Simulation summary

compound; symmetry; system; functional; remark; result
CrPt5; -; (010) film, about 12 Å thick; PBEsol+SOC; -; "density of states within about 0.2 eV of the Fermi level 1.257 states/eV per atom; largest spin moment on one atom 2.393 μB; largest orbital moment on one atom, in size 0.131 μB"
Ga₂InTeSSe; Cm; -; r²SCAN-L; doubtful: it includes the strain energy of another functional's geometry; energy of mixing from InGa2Te2Se and InGa2S2Se in the Cm structure 8.426 meV/atom
Ti₂Al₄C₅; R3̄m; neutral titanium vacancy defect, 33-atom supercell, elemental reference states; PBEsol; -; defect formation energy 7.98 eV
(0 1 0) Cu₅Ag surface; Cmmm; t_film = 5.5 Å; r²SCAN+SOC; -; work function 4.57 eV
RhLiS₂; P3̄m1; -; HSE06; -; calculated smallest direct gap 2.154 eV
HfPt2; I4/mmm; -; r²SCAN+SOC; doubtful: it includes the strain energy of another functional's geometry; energy of formation -1.07 eV per atom
Al₃Ga₂SbP₄; Cm; -; HSE06; -; energy of formation -0.54 eV per atom
(0 1 0) Ag₂Ca₃Ge₄ surface; C2/m; t_film = 4.4 Å; PBEsol; -; "mean distance to the nearest neighbour 2.686 Å; distance between the film's outermost nuclei 2.493 Å; shortest distance between two atoms 2.480 Å"
Zr6AgIn; Pm-3; Mg substituting for In, 1 in 4; PBEsol; -; density of states within about 0.4 eV of the Fermi level 1.003 states/eV per atom
Ti₂Hf₂GeSi₇; C2; aluminum on the germanium site, 1/4 substitution; r²SCAN; -; "lattice constant a 8.746 Å; lattice constant b 8.490 Å; lattice constant c 4.941 Å; mean distance from the doped site to its 14 nearest neighbours 2.900 Å; change in volume per atom 0.135 %"
IrV₃TiZr; R3m; -; PBEsol; -; "transverse speed of sound in a polycrystal 2.917 km/s; elastic Debye temperature 392.1 K"
CsB₃H₈ (cesium octahydrotriborate); Cmcm; carbon on the boron site (5-fold site), 1/18 substitution; HSEsol; -; "calculated gap between filled and empty levels 2.450 eV; net spin moment of the cell 1 μB; largest spin moment on one atom 0.087 μB"
(112̄0) GaIn₃PAs₃ surface; P3m1; t_film = 6.3 Å; r²SCAN+D4; -; electron affinity 4.22 eV
Ga₃PtSr; Cmcm; -; PBEsol; -; "density of states within about 0.2 eV of the Fermi level 0.306 states/eV per atom; shear modulus (Hill average) 39.17 GPa; Young's modulus (Hill average) 101.1 GPa; Poisson's ratio (Hill average) 0.290; longitudinal speed of sound in a polycrystal 4.002 km/s; transverse speed of sound in a polycrystal 2.175 km/s"
SrMg2Zn9; C2/m; neutral He interstitial, 36-atom cell, from the pure elements; PET-MAD-S 1.6 (machine-learned potential); -; defect formation energy 1.91 eV
ZnNi₆Mn; P4/mmm; -; optB88-vdW; -; "density of states within about 0.4 eV of the Fermi level 1.148 states/eV per atom; spin polarisation near the Fermi level -8.39 %; largest spin moment on one atom 3.084 μB"
MgGeN₂ (magnesium germanium nitride); P2₁/c; (0 1 0)-oriented surface, t_film = 9.8 Å; LDA; -; electron affinity 3.56 eV
tistarite (titanium(III) oxide); -; chromium on the titanium site, with 25% chromium; OFR2; -; "density of states within about 0.4 eV of the Fermi level 0.510 states/eV per atom; spin polarisation near the Fermi level 12.15 %; net spin moment of the cell 2.185 μB; largest spin moment on one atom 2.500 μB"
anatase titanium dioxide; I4₁/amd; magnesium on the titanium site, 1/10 substitution; MACE-MPA-0 (machine-learned potential); -; substitution energy 4.23 eV
Ni₃Co₃Nb₅Ti; Imm2; -; PET-OMat-S (machine-learned potential); -; highest zone-centre vibration of the computed cell 286.1 cm⁻¹
Zn2HgS3; Cmc21; -; PBEsol; -; volume 21.0 Å³ per atom
SnClI; Pnma; Br substituting for Cl, 1 in 8; LDA; -; "calculated widest gap near the Fermi level 2.190 eV; calculated gap between filled and empty levels 2.190 eV"
Bi₂Mg₂NaK; P4mm; germanium on the bismuth site (site 1 of 2), 1/8 substitution; r²SCAN; -; substitution energy 1.37 eV
Y₈SbTe₄Se₃; R3̄m; neutral yttrium vacancy defect (next to 3 Se and 3 Te), 32-atom host supercell; r²SCAN; -; density of states within about 0.4 eV of the Fermi level 0.430 states/eV per atom